First-principles data

Within ωB97X-D3(BJ), gaseous PtBr4 (name: platinum tetrabromide) (remark: a ground state's spin is unsure) is found to have a r(Pt-Br) (center to ligand) of 2.354 Å, a smallest Br–Pt–Br valence angle of 90 ° and a widest Br–Pt–Br angle of 180 °.
Within ωB97X-D3(BJ), gaseous PtBr2(CO) (name: dibromo(carbonyl)platinum) is found to have a r(Pt-Br) (center to ligand) of 2.378 Å, a Pt–C distance of 1.788 Å, an angle Br-Pt-Br of 166 ° and an angle subtended at Pt by Br and C of 97 °.